Task: estimate the r²SCAN+rVV10 result for hydroxylated MgO(111), with 13.1 bridging OH per nm², after replacing 9.8 OH per nm² by Cl (0.92 nm² cell) (remark: a rebuilt layer, which a real surface needn't reach; from a provisional projection; this coverage is unstable against its neighbours, or a lower structure was missed).
Answer: average ICOHP(Cl–Mg) (added Cl bound to 4 Mg, one or more of which sit over 0.6 Å above it) -0.91 eV and mean ICOBI per Cl–Mg bond for added Cl coordinated to 4 Mg and lying more than 0.6 Å below at least one of them 0.11